According to PBEsol, a neutral Sn-on-Se antisite (next to 1 Sn and 2 Ti) in a sheet of Ti₃SnSe₈ (periodic cell with 36 atoms) (remark: doubtful) has a work function of 5.2 eV.
According to rSCAN, chalcopyrite AgGaS₂(110) surface (space group #122) (6.1 Å thick film) has an ionization energy of 6.3 eV.
According to PBEsol, Ni substituting for Fe in FeSb3 (space group Im-3) (1 in 8) has a largest spin moment on one atom of 0.860 μB.
When SiC (3C, F-43m) is measured, the smallest direct gap is 6.0 eV (298 K). At the LDA level, SiC (space group #187) shows a calculated smallest direct gap of 1.791 eV.
According to LDA, a free-standing 2D crystal of HfSSe (space group #156) (number of layers: 3) has a cleavage energy of 0.2 J/m².
Experimentally, AlAs (F-43m) has an ionisation energy of 6 eV. According to PBE+D3(BJ)-ATM, wurtzite AlAs(112̄0) surface (space group #186) (6.0 Å thick film) has an ionization energy of 5.4 eV.
According to HSE06@PBE, a sheet of CdGeCl6 (space group R3) (2 layers) (remark: doubtful) has an ionization energy of 8.7 eV.
At the PBEsol level, Ta substituting for Ti (site 3 of 3) in ZrTi3O8 (space group Pm) (1 in 6) shows a calculated widest gap near the Fermi level of 3.102 eV and a calculated gap between filled and empty levels of 0.000 eV.
At the PET-OMat-S (machine-learned potential) level, MgGePAs (space group #160) shows a volume of 24 Å³ per atom.
Experiment gives AlAsO4 (P3121) a formation enthalpy of -1431.1 kJ/mol (298.15 K). According to PBE, AlAsO₄ (space group #152) (remark: doubtful: it includes the strain energy of another functional's geometry) has a formation energy of -1.9 eV per atom.
At the RPBE level, CoNiGeSi(010) surface (space group #26) (17.5 Å thick film) shows a work function of 4.1 eV.
At the r2SCAN level, substitutional Mo on the Ti site (site 1 of 3) in Ti₃HfCN₃ (space group #160) (1-in-12 doping, with +4.5% equibiaxial strain parallel to (0001)) shows a density of states within about 0.4 eV of the Fermi level of 0.341 states/eV per atom.